First-principles data

optB86b-vdW gives a substitutional Au impurity at the Sn site (Au_Sn) in Ca₂SnO₄ in Pbam (1/4 substitution) (remark: doubtful: it includes the strain energy of another functional's geometry) an energy of substitution of 5.7 eV. HSE06 predicts that the (10-11) surface of Ta3Nb4Co6 in R-3m (8.4 Å film) has a DOS within ~0.2 eV of EF of 0.779 states/eV per atom. MACE-MPA-0+D3(BJ) (machine-learned potential) gives Mg2Zn2SSeTe2 in P-4 a cell volume per atom of 26 Å³ per atom. HSE06 gives a substitutional Sr impurity at the Y site (Sr_Y) in YRhH₆ in R3̄m (1/8 substitution) (remark: doubtful: it includes the strain energy of another functional's geometry) an energy of substitution of 2.4 eV. r2SCAN predicts that a neutral Mo vacancy (site 2 of 2) in Ta4Mo3 in I4/mmm (35-atom cell, Mo-rich) has a defect formation energy of 3.3 eV. r2SCAN+D3(BJ)+SOC gives a neutral Ag vacancy (12-fold site) in SrAg5Al7 in Cm (26-atom cell) a DOS within ~0.4 eV of EF of 0.252 states/eV per atom. DD-RSH-CAM gives Ag substituting for Zn in ZnWO4 in P2/c (1 in 4) a calculated E_gap (HOMO-LUMO) of 3.038 eV, a cell spin magnetic moment of 1 μ_B and a highest spin moment of any atom of 0.651 μ_B. HSE06 predicts that a neutral Se vacancy defect (v_Se) (site 2 of 3) in NaPSe₃ in P1̄ (30-atom simulation cell) has a calculated largest Eg near the Fermi energy of 1.861 eV and a calculated E_gap (HOMO-LUMO) of 1.861 eV. PBEsol predicts that the (110) facet of MgTl₂Cl₄ in C2/m (10.8 Å thick) has an electron affinity (EA) of 2.6 eV. HISS gives the (001) facet of LaCoGe₂ in Cmcm (8.4 Å thick) (remark: doubtful: it includes the strain energy of another functional's geometry) a surface energy per unit area of 1.3 J/m^2. TM predicts that a neutral Te vacancy defect (v_Te) in ullmannite-type IrBiTe (48-atom simulation cell) has a calculated E_gap (HOMO-LUMO) of 0.170 eV. rVV10 predicts that a substitutional Sc impurity at the Mo site (Sc_Mo) (site 1 of 2) in ordered MoVS₃.₅Se₀.₅ in P3m1 (1/6 substitution) has a length of lattice vector a of 3.272 Å, a c-axis lattice parameter of 24.46 Å, an average bond length at the dopant site (6 nearest neighbors) of 2.550 Å and a relative change in volume per atom of 1.705 %. HSE06 predicts that the (010) facet of Ba₂TiS₃Se in Immm (7.3 Å thick) has a calculated smallest direct gap of 0.970 eV. r2SCAN predicts that a (110) film of MgZrNi₂ (approx. thickness 9 Å, Zn instead of the outermost Mg) has a work function φ of 3.9 eV. PBEsol+SOC gives Pt substituting for Al in chalcopyrite CuAlS2 in I-42d (1 in 8) (remark: doubtful) a cell spin magnetic moment of 1.005 μ_B. SevenNet-0 (machine-learned potential) gives the (100) facet of BaMgPtGe₂ in I4̄m2 (8.8 Å thick) a surface energy per unit area of 0.5 J/m^2.